Calculated properties

ReMg2KN4 (No. 31) was studied in r2SCAN meta-GGA, where its minimum rhenium–nitrogen bond distance d_min equals 1.80 Å, its minimum magnesium–nitrogen bond distance d_min equals 2.08 Å and its minimum potassium–nitrogen bond distance d_min equals 2.57 Å.